Simulation summary

* Sc5Ga3 (space group C2/m, No. 12), hafnium at the scandium position (Hf_Sc) (site 3 of 4), substituted fraction x = 1/20: r²SCAN electronic DOS in a window of about ±0.4 eV centered on the Fermi energy 0.795 states/eV per atom
* Ag3Zn3Al2 (space group C2/m): GGA-PBEsol electronic DOS in a window of about ±0.4 eV centered on the Fermi energy 0.251 states/eV per atom
* Ba2Pt6BGe (space group R-3m, No. 166), chlorine at the boron position (Cl_B), substituted fraction x = 1/4: r²SCAN electronic DOS in a window of about ±0.4 eV centered on the Fermi energy 0.350 states/eV per atom
* Sc2Rh3Ga (space group P-3m1, No. 164), neutral rhodium-site vacancy (V_Rh) (next to 3 Ga and 5 Sc), 36-atom supercell: MS0 electronic DOS in a window of about ±0.4 eV centered on the Fermi energy 0.311 states/eV per atom
* Pt5PbSi (space group P4/mmm, No. 123): r²SCAN+rVV10+SOC electronic DOS in a window of about ±0.4 eV centered on the Fermi energy 0.219 states/eV per atom
* Ti3TaGa2N2 (space group P3m1, No. 156): HSE electronic DOS in a window of about ±0.4 eV centered on the Fermi energy 0.339 states/eV per atom
* RuAuZn2 (space group P4/mmm), neutral Ru-on-Au antisite, 32-atom cell: optB88-vdW electronic DOS in a window of about ±0.4 eV centered on the Fermi energy 0.628 states/eV per atom
* ScHfTe4 (space group P2/m, No. 10), zirconium at the hafnium position (Zr_Hf), substituted fraction x = 1/4: HSE06+D3(BJ) electronic DOS in a window of about ±0.4 eV centered on the Fermi energy 0.296 states/eV per atom
* Zr2ZnN (space group P6_3/mmc, No. 194), neutral zirconium-site vacancy (V_Zr), 32-atom supercell: r²SCAN+SOC electronic DOS in a window of about ±0.4 eV centered on the Fermi energy 0.476 states/eV per atom
* L10 NiPt, silver at the nickel position (Ag_Ni), with 6.25% silver: r²SCAN electronic DOS in a window of about ±0.4 eV centered on the Fermi energy 1.001 states/eV per atom, spin polarization near the Fermi level -59.33 %, net spin magnetic moment per cell 19.89 μB, maximum local spin moment 1.027 μB
* AuInSn (space group Cm, No. 8), neutral interstitial tin (Sn_i), 36-atom supercell: optB88-vdW electronic DOS in a window of about ±0.4 eV centered on the Fermi energy 0.364 states/eV per atom
* ditantalum silicide (Ta2Si) (space group I4/mcm, No. 140): v2-sregTM electronic DOS in a window of about ±0.4 eV centered on the Fermi energy 0.572 states/eV per atom
* NbAgGa2 (space group P4/mmm, No. 123), germanium at the gallium position (Ge_Ga), substituted fraction x = 1/16: SOGGA electronic DOS in a window of about ±0.4 eV centered on the Fermi energy 0.377 states/eV per atom
* CaPtSiGe2 (space group I4mm, No. 107), lanthanum at the calcium position (La_Ca), with 10% lanthanum: r²SCAN+D3(BJ)-ATM electronic DOS in a window of about ±0.4 eV centered on the Fermi energy 0.309 states/eV per atom
* SrCoTeO5 (space group C2/c, No. 15): GGA-PBEsol electronic DOS in a window of about ±0.4 eV centered on the Fermi energy 0.284 states/eV per atom, spin polarization near the Fermi level -95.19 %, maximum local spin moment 2.394 μB
* Hf4AlGe7 (space group C2), Si substituting for Al, 1 in 4: r²SCAN electronic DOS in a window of about ±0.4 eV centered on the Fermi energy 0.203 states/eV per atom
* Sn7Ge2Si5 (space group Imm2, No. 44): HISS electronic DOS in a window of about ±0.4 eV centered on the Fermi energy 0.036 states/eV per atom
* Cr3HfTi2N6 (space group P3m1, No. 156), nickel at the chromium position (Ni_Cr) (site 1 of 3), substituted fraction x = 1/12: HSE electronic DOS in a window of about ±0.4 eV centered on the Fermi energy 0.172 states/eV per atom, spin polarization near the Fermi level -10.46 %, net spin magnetic moment per cell 31.25 μB, maximum local spin moment 2.609 μB
* HfNb2VN4 (space group P3m1, No. 156), neutral hafnium-on-niobium antisite defect (Hf_Nb) (site 1 of 2), 32-atom supercell: HSE electronic DOS in a window of about ±0.4 eV centered on the Fermi energy 0.215 states/eV per atom
* Ni5Ge2 (space group Cccm, No. 66), neutral germanium-site vacancy (V_Ge), 28-atom supercell: HSE electronic DOS in a window of about ±0.4 eV centered on the Fermi energy 0.452 states/eV per atom
* Hf2Ti2Al3 (space group Cmmm, No. 65), neutral hafnium-on-titanium antisite defect (Hf_Ti), 28-atom supercell: r²SCAN+SOC electronic DOS in a window of about ±0.4 eV centered on the Fermi energy 0.526 states/eV per atom
* body-centered cubic niobium: r²SCAN+SOC electronic DOS in a window of about ±0.4 eV centered on the Fermi energy 1.418 states/eV per atom
* Ti3Nb3Ir2 (space group Pmm2, No. 25), neutral iridium-site vacancy (V_Ir) (site 1 of 2), 32-atom supercell: optB88-vdW electronic DOS in a window of about ±0.4 eV centered on the Fermi energy 0.987 states/eV per atom
* Sc5Sn3 (space group P6_3/mcm, No. 193), neutral scandium-site vacancy (V_Sc) (15-fold site), 32-atom supercell: HSE electronic DOS in a window of about ±0.4 eV centered on the Fermi energy 0.560 states/eV per atom
* Ba2Nb5O9 (space group P4/mmm, No. 123): HISS electronic DOS in a window of about ±0.4 eV centered on the Fermi energy 0.104 states/eV per atom
* Sc6ZnSb2 (space group P-62m, No. 189), neutral zinc-on-antimony antisite defect (Zn_Sb), 27-atom supercell: GGA-PBEsol electronic DOS in a window of about ±0.4 eV centered on the Fermi energy 1.382 states/eV per atom
* V6MnIn (space group Pm-3, No. 200), neutral vanadium-on-manganese antisite defect, 32-atom supercell: HSE12s electronic DOS in a window of about ±0.4 eV centered on the Fermi energy 0.829 states/eV per atom
* YCu2O4 (space group I4_1/a, No. 88): r²SCAN electronic DOS in a window of about ±0.4 eV centered on the Fermi energy 0.235 states/eV per atom, spin polarization near the Fermi level 86.62 %, maximum local spin moment 0.322 μB
* Sr2Au4InSi3 (space group P-4m2, No. 115), platinum at the gold position (Pt_Au) (site 1 of 3), with 25% platinum: GGA-PBEsol electronic DOS in a window of about ±0.4 eV centered on the Fermi energy 0.416 states/eV per atom
* TiRh4Zn2Ga (space group P4/mmm), neutral Zn vacancy (site 2 of 2), 32-atom cell: HSE electronic DOS in a window of about ±0.4 eV centered on the Fermi energy 0.239 states/eV per atom
* Sr2TiCrO6 (space group Fm-3m), neutral O vacancy, 40-atom cell: r²SCAN electronic DOS in a window of about ±0.4 eV centered on the Fermi energy 0.223 states/eV per atom, spin polarization near the Fermi level 100 %, net spin magnetic moment per cell 10 μB, maximum local spin moment 2.379 μB
* Pd7SnP2Te2 (space group I4/mmm), Cl substituting for Te, 1 in 4: LDA (remark: doubtful: the average over energy may be far from the value at the Fermi level itself, and can even change the other way) electronic DOS in a window of about ±0.4 eV centered on the Fermi energy 0.401 states/eV per atom